DFT results

At the DFT (r2SCAN) level, Ti_Si–H_i in beta-silicon nitride (net spin 1 μB at charge 0 and 0 μB at charge -1, in a metastable form at charge -1) (remark: a lower electronic state was found; such energies were too low in their lab check) shows a vertical absorption energy for exciting an electron from the defect at charge -1 to the conduction band of 2.02 eV and a vertical optical emission energy, defect to valence band, charge -1 before capture of 2.97 eV.

At the HSE06 on r²SCAN geometries level, an O atom (bonded to 2 Ga and 1 Zn at 1.84 to 1.99 Å) (the lower in coupling of 2 such) in amorphous Ga-Zn mixed oxide with a molar Ga-to-Zn ratio of 1:1 (defect-free, quenched sample 6) (remark: such values missed their lab check; a learned potential made the glass) shows a NQCC C_Q for ¹⁷O of 5.28 MHz.

According to DD-r²SCAN, a Ti_B center in cubic boron arsenide (net spin 0 μB at charge +1 and 1 μB at charge 0, in a metastable form at charge +1) (remark: such values missed their lab check) has a vertical emission energy for radiative electron capture at charge state +1 of 1.49 eV, a vertical absorption energy for exciting an electron from the defect at charge 0 to the conduction band of 1.56 eV, a vertical optical emission energy, defect to valence band, charge 0 before capture of 0.32 eV and a vertical photoionisation energy for hole release from charge state +1 of 0.39 eV.

According to transition-state theory on HSE06-D3(BJ)//r²SCAN+rVV10, the reaction Ga(CH3)3(g) + H* → Ga(CH3)2* + CH4(g) (exchange with a surface group; the molecule's C atom bonds to the surface group's H atom, and the rest of the molecule stays on the surface) at a surface N adatom on H-covered GaN(0001)-2×2 with N adatoms (1.05 nm² cell) (remark: not checked against measurements; a lower path may exist) has a log10 k (s⁻¹) for barrier crossing from the adsorbed state, 700 °C of 7.4, a log10 k (s⁻¹) for barrier crossing from the adsorbed state, 900 °C of 8.4 and a log10 k (s⁻¹) for barrier crossing from the adsorbed state, 1100 °C of 9.1.

At the transition-state theory on RPBE with r²SCAN+rVV10's prefactor level, a lone Nb adatom at a step of W(110) whose edge runs along a close-packed row (remark: the same calculation in r2SCAN+rVV10 missed its lab check on barriers; the prefactor is assumed, and may be tenfold off) shows a rate constant k(25 °C) per path for descent of the step by the exchange mechanism of 2.2e-11 s⁻¹, a rate constant k(100 °C) per path for descent of the step by the exchange mechanism of 8.7e-07 s⁻¹, a rate constant k(250 °C) per path for descent of the step by the exchange mechanism of 0.16 s⁻¹ and a rate constant k(400 °C) per path for descent of the step by the exchange mechanism of 130 s⁻¹.

At the optB88-vdW//rev-vdW-DF2 level, cyclo[CH2CH2CH2CH2CH2] on the Si/Ti-terminated C54 TiSi2(131) surface (a < b < c setting) (remark: the same calculation in rev-vdW-DF2 missed its lab check on binding energies) shows a harmonic Gibbs free energy of adsorption at 10 Pa and 200 °C of 0.42 eV, a harmonic Gibbs free energy of adsorption at 10 Pa and 300 °C of 0.68 eV and a harmonic Gibbs free energy of adsorption at 10 Pa and 400 °C of 0.93 eV.

At the HSE06 on r²SCAN geometries level, a Ga atom (bonded to 5 O; 4.00 Å from the defect) at an O vacancy holding one H (charge -1; as H on metal; the missing O was bonded to 3 Ga; nearest metals Ga at 1.6 Å, Ga at 1.9 Å, Ga at 2.1 Å, Ga at 3.2 Å and Ga at 3.4 Å) in amorphous Ga2O3 (remark: such values missed their lab check; a learned potential made the glass; metals trap two of the electrons) shows a ⁷¹Ga quadrupolar coupling constant C_Q of -11.3 MHz.

According to ωB97M-V/SMD//B3LYP-D4, Si-O bond breaking in the organosilicate low-k cluster Si(CH3)2(OH)-OSi(OH)3 by HO2⁻ in aqueous solution, the O-O bond of HO2⁻ staying intact (3 further explicit waters, etchant at 1 mol/L, associative path) (remark: this method missed its lab check) has a ΔGRC relative to isolated reactants (T = 25 °C) of -19.3 kJ mol⁻¹, a ΔG_TS1 referenced to the separate reactants (Si–O bond making and H transfer, T = 25 °C) of 39.5 kJ mol⁻¹, a free energy of the adduct intermediate relative to the isolated reactants at 25 °C of 25.6 kJ mol⁻¹, a ΔG of TS2 vs. separated reactants (Si–O cleavage, 25 °C) of 42.7 kJ mol⁻¹ and a ΔGPC relative to isolated reactants (T = 25 °C) of -0.2 kJ mol⁻¹.